First-principles data

bare Ru(0001) vs. a-SiO2 (4.1 OH/nm²), initial uptake of (1-ethyl-1,4-cyclohexadiene)(ethylbenzene)ruthenium after the inhibitor butanal (100 Pa; a full layer wherever it stays), precursor pressure of 10 Pa / transition-state theory on optB88-vdW//r2SCAN+rVV10 (no better than guessing on published processes) (remark: r2SCAN+rVV10 missed its lab check on sticking probabilities; first steps on ideal surfaces, not a film's selectivity; one patch of a glass that a learned potential made; the reference surface relaxed to a lower form; the slab has a lower form; this approach missed its lab check on selectivity; uptake on Ru(0001) is rough; uptake on SiO2 is rough) / log10(R_Ru(0001)/R_SiO2) for uptake at 150 °C -17.1